DFT results

C diffusion along the Σ3 (112)[1-10] symmetric tilt grain boundary in fcc Cu / DFT (PBEsol) (remark: the same calculation in r2SCAN missed its lab check) / interstitial C migration energy along [11̄0] 0.59 eV / interstitial C migration energy along [111̄] 1.39 eV
C diffusion along the coincidence interface of Ir(111) with N-terminated WC-type TaN(0001), matched at 16:13 surface cells, rotated by 13.9°, TaN strained by 2.7% and 2.7% / DFT (PBEsol) (remark: the same calculation in r2SCAN missed its lab check; an idealized interface) / interstitial C migration energy along [1̄01] 1.22 eV / interstitial C migration energy along [12̄1] 1.22 eV